Simulation summary

According to HSE06 hybrid DFT, CuNb2F14 (C2) has a calculated energy band gap of 2.49 eV.
At the HSE06 hybrid DFT level, FrLiAl4Sb2Te4 (P1) shows a calculated energy band gap of 1.81 eV.
Experimentally, InPO4 (Cmcm) has a band gap of 4.5 eV (orthorhombic). According to HSE06 hybrid DFT, CrVO4-type InPO4 (Cmcm) has a calculated energy band gap of 4.46 eV.
According to HSE06 hybrid DFT, BaSrSF2 (I4mm) has a calculated energy band gap of 4.37 eV.
Experimentally, LaTa3O9 (perovskite) has a band gap of 3.87 eV. According to r2SCAN meta-GGA, LaTa3O9 (Pmma) has a calculated energy band gap of 2.85 eV.
At the r2SCAN meta-GGA level, Ca6Dy4As6S3 (C2/m) (remark: 4f levels left out) shows a calculated energy band gap of 0.46 eV.
According to HSE06 hybrid DFT, PbH6C2P2O6 (P63) has a calculated energy band gap of 4.44 eV.
At the HSE06 hybrid DFT level, V2Si4O13 (P1) shows a calculated energy band gap of 4.94 eV.
According to HSE06 hybrid DFT, Ga2SnO4 (Ama2) has a calculated energy band gap of 4.16 eV.
At the HSE06 hybrid DFT level, Cu2BeSiSe2S2 (C2) shows a calculated energy band gap of 2.29 eV.
At the HSE06 hybrid DFT level, ordered FeSb0.5As1.5 (P21) shows a calculated energy band gap of 0.00 eV.
At the HSE06+D3 level, Cs8Li5Cu3Te8 (P-6m2) shows a calculated energy band gap of 2.15 eV.